Simulation summary

According to DFT-r2SCAN, a (110) slab of CsCl-type CoZr (11.1 Å film) (remark: not the ground state) has a WF of 3.9 eV.
At the HISS level, a (100) slab of Ni2YLa2B2N3 (I4/mmm) (5.5 Å film) shows a WF of 2.6 eV.